{"compound": "Na2AgCl3(1 0 0) surface", "space_group": "Immm, #71", "system": "7.9 Å slab", "method": "mBEEF", "electron affinity χ [eV]": 3.17}